DFT results

crystal	space group	theory	remark	alloy formation enthalpy from the Pa-3 parent compounds FeTe$_{2}$ and FeS$_{2}$ [meV per atom]
Fe4TeS7	R3	DFT-PBEsol	doubtful: it includes the strain energy of another functional's geometry	93.46